Computed values

According to DFT (r2SCAN), ZnPbP₂ [P-4m2, tetragonal] has a density of 5.819 g cm⁻³, an avg. NN distance r_NN of 2.442 Å, an a-axis length of 4.095 Å, a unit-cell edge length c of 5.692 Å and an average nearest-neighbor distance at the 4-coordinate Pb site of 2.613 Å.
According to DFT (r2SCAN), Al₇P₆As [R3m, rhombohedral] has a density of 2.555 g cm⁻³, an avg. NN distance r_NN of 2.376 Å, an a-axis length of 3.894 Å, a unit-cell edge length c of 66.77 Å and an average nearest-neighbor distance at the 4-coordinate Al site of 2.385 Å.